DFT results

compound  system  method  remark  result
the reaction AlClF2* → AlF2* + Cl* on Al-terminated D023-ZrAl3(110)  -  rev-vdW-DF2  this method missed its lab check  activation energy (E$_{a}$) relative to the adsorbed reactant state 0.28 eV; energy of the activated complex relative to the reactant in the gas phase -2.04 eV
the reaction Ni(CH3N(CH3)CH2C(CH3)O)* → Ni* + CH3N(CH3)CH2C(CH3)O* on Al-terminated NiAl(100)  -  optB88-vdW//rev-vdW-DF2  the same calculation in rev-vdW-DF2 missed its lab check; an earlier saddle may be higher  activation energy (E$_{a}$) relative to the adsorbed reactant state 0.50 eV
the reaction Al(CH3)2Cl* → Al(CH3)Cl* + CH3* on Al-terminated θ-CuAl2(001) precovered with 2.2 dmap per nm²  1.83 nm² cell, dmap: 1-dimethylamino-2-propoxide  r2SCAN+rVV10//rev-vdW-DF2  the same calculation in rev-vdW-DF2 missed its lab check on clean surfaces' barriers; the surface itself rearranges; the layer rearranges into a higher form than its reference, and a lower one may exist; getting through the layer probably has a higher barrier  activation energy (E$_{a}$) relative to the adsorbed reactant state 1.02 eV; energy of the activated complex relative to the reactant in the gas phase -0.50 eV
the reaction IrCl(CO)3* → Ir(CO)3* + Cl* on Ir(111) precovered with 5.8 NH per nm²  1.03 nm² cell  r2SCAN+rVV10//rev-vdW-DF2  the same calculation in rev-vdW-DF2 missed its lab check on clean surfaces' barriers; a bond is so stretched that an adsorbate may be little more than its pieces; the layer rearranges into a higher form than its reference, and a lower one may exist; the saddle has no imaginary mode on a rigid slab  activation energy (E$_{a}$) relative to the adsorbed reactant state 0.39 eV
decomposition of SiH$_{2}$I$_{2}$* to SiH$_{2}$I* + I* over silicon-terminated tetragonal WSi$_{2}$(112) with preadsorbed bromine (6.4 atoms/nm²)  simulation cell of 1.24 nm² in the surface plane  r2SCAN+rVV10//rev-vdW-DF2  the same calculation in rev-vdW-DF2 missed its lab check on clean surfaces' barriers; the surface itself rearranges; the layer has a lower arrangement that the search missed; the layer rearranges into a higher form than its reference, and a lower one may exist  activation energy (E$_{a}$) relative to the adsorbed reactant state 2.03 eV
bond scission of adsorbed Al(CH$_{3}$)$_{2}$F that gives Al(CH$_{3}$)$_{2}$* and F* on platinum (111)  -  r2SCAN+rVV10//rev-vdW-DF2  the same calculation in rev-vdW-DF2 missed its lab check; a bond is so stretched that an adsorbate may be little more than its pieces; the barrier may be far too high, as the path may not begin at the reactant's lowest pose; a reactant or product has no intact minimum  activation energy (E$_{a}$) relative to the adsorbed reactant state 1.78 eV
the reaction SiClI* → SiI* + Cl* on Mo/Si-terminated tetragonal MoSi2(110)  -  r2SCAN+rVV10//rev-vdW-DF2  the same calculation in rev-vdW-DF2 missed its lab check  activation energy (E$_{a}$) relative to the adsorbed reactant state 0.40 eV
COH(ads) → CO(ads) + H(ads) on C54-TiSi$_{2}$(131) (Si/Ti termination, a < b < c)  -  optB88-vdW//rev-vdW-DF2  the same calculation in rev-vdW-DF2 missed its lab check  activation energy (E$_{a}$) relative to the adsorbed reactant state 0.68 eV